Computed values

Calculations on CsCo3S4 [P6/mmm] with r2SCAN meta-GGA yield a bulk modulus of 26 GPa.